Simulation summary

mBEEF run on Ca₄Ir₂PdPtN₄ (space group Fmmm) (remark: doubtful: it includes the strain energy of another functional's geometry) finished: formation energy per atom = -0.66 eV/atom
DFT (PBEsol) run on Ti₄AuSbN₂ (space group P6̄m2), Sn replacing Sb (Sn_Sb), 1/4 substitution finished: substitutional energy = -0.31 eV
optPBE-vdW run on Ta₄AlC₃ (space group P6₃/mmc), Cl replacing C (Cl_C) (site 1 of 2), doped with 16.7% chlorine finished: electronic density of states near the Fermi level (within about 0.4 eV) = 0.368 states/eV per atom
DFT (PBEsol) run on Au₃Sb₂ (space group R3̄m), Pb replacing Sb (Pb_Sb), 1/14 substitution finished: substitutional energy = 0.09 eV
HSE06 hybrid DFT run on VNiGe (space group P2₁/m), (110) slab, d_slab = 11.3 Å finished: calculated band gap E_g = 0.00 eV
DFT-LDA run on Y6C2N (space group C2/m), (010) surface, 7.1 Å film finished: electronic density of states near the Fermi level (within about 0.2 eV) = 1.033 states/eV per atom
HSE06 hybrid DFT run on Mg₂Cd₂Zn₃S₇ (space group P1), neutral Zn-on-Cd antisite defect (Zn_Cd) (site 2 of 2), 28 atoms/cell finished: mean outward displacement of first-shell atoms from the defect site = -0.154 Å, displacement d_max of the most displaced host atom = 0.174 Å
r2SCAN meta-GGA run on RbFeSe₂ (space group C2/c), neutral missing Fe atom (V_Fe), 32 atoms/cell finished: mean outward displacement of first-shell atoms from the defect site = -0.183 Å, displacement d_max of the most displaced host atom = 0.776 Å
r2SCAN+SOC run on Rh₃Ge₂ (space group P3̄m1), neutral missing Ge atom (V_Ge), 30 atoms/cell (remark: doubtful) finished: electronic density of states near the Fermi level (within about 0.4 eV) = 0.425 states/eV per atom
r2SCAN meta-GGA run on tetraberyllium boride (space group P4/nmm), (100) slab, d_slab = 6.7 Å finished: surface energy γ = 2.10 J/m^2
DFT (PBEsol) run on cubic zirconium vanadate (space group Pa3̄), Ga replacing Zr (Ga_Zr), 1/4 substitution (remark: doubtful: the cell isn't fully relaxed) finished: substitutional energy = 7.41 eV
SG4 run on Ba₃Sr₂Ca (space group Cmmm), (100) slab, d_slab = 16.6 Å finished: calculated band gap E_g = 0.00 eV